With MACE-MPA-0 (machine-learned potential), we obtain for MoFe₄Rh (#216) a cell volume per atom of 12 Å³ per atom.
With MS-B86bl, we obtain for the (110) surface of VPd2Au2 (I4/mmm) (3.9 Å film) an electron work function of 4.8 eV.
With rev-vdW-DF2, we obtain for MgGaAlSe₃Te (#1) (remark: doubtful) a directional harmonic mean hole mass ⟨1/mh*⟩⁻¹ of 0.422 m_0.
Calculations on the (101̄1) face of Hf₆Zn₇ (#166) (8.8 Å thick) with vdW-DF2 (remark: doubtful: it includes the strain energy of another functional's geometry) yield a surface energy γ of 1.7 J/m^2.
Calculations on the (010) face of InGa₂Sb₃ (#36) (11.4 Å thick) with HISS yield a computed lowest direct bandgap of 1.289 eV.
With PBEsol, we obtain for a phosphorus dopant on a tellurium site (P_Te) in LaYBiTe (#160) (sublattice concentration 1/7) an energy of substitution of -0.2 eV.
Calculations on a silver dopant on a titanium site (Ag_Ti) in tetragonal perovskite lead titanate (sublattice concentration 1/8) with PET-OMat-S (machine-learned potential) (remark: doubtful: it relaxed to a cell whose proportions differ from the given one's by over 8%) yield an energy of substitution of 10.5 eV.
Calculations on In₂Ga₃As₄Sb (#119) with PBEsol yield a computed HOMO-LUMO gap of 0.000 eV.
With TM, we obtain for a neutral O vacancy in BaSrMgTaO6 (F-43m) (40-atom cell, from the pure elements) (remark: doubtful: it includes the strain energy of another functional's geometry) a defect formation energy of 0.4 eV.
With PBEsol, we obtain for the (101) face of LuPb₂ (#139) (3.6 Å thick) a surface energy γ of 0.7 J/m^2.
Calculations on Ta₂Re₄W (#12) with vdW-DF-cx yield a density of states N(E) averaged over approximately EF ± 0.4 eV of 0.675 states/eV per atom.
With LDA, we obtain for Ti2CSb (P63/mmc) (remark: doubtful: it includes the strain energy of another functional's geometry) an E_f of -0.8 eV/atom.
Calculations on a selenium dopant on a boron site (Se_B) in Pt₃B (#182) (sublattice concentration 1/6) with optPBE-vdW (remark: doubtful) yield an energy of substitution of 2.0 eV.
With PBEsol, we obtain for La₄Lu₂IrTe₂ (#38) a bulk modulus of 58 GPa.
Calculations on Al₅GaAsP₅ (#146) with PET-MAD-S 1.6+D3(BJ) (machine-learned potential) yield a cell volume per atom of 21 Å³ per atom.
Calculations on a neutral vacancy on the sulfur sublattice (V_S) (site 1 of 2) in GaAlS₃ (#155) (70-atom supercell) with HSE06 yield a computed largest energy gap near the Fermi level of 2.026 eV and a computed HOMO-LUMO gap of 2.026 eV.